Calculated properties

crystal; symmetry; system; method; net magnetic moment [μB per atom]
Rb₂MnCl₄Br₂; I4/mmm; with the lattice vectors of K₂MnCl₄Br₂; RS-DDH; 0.33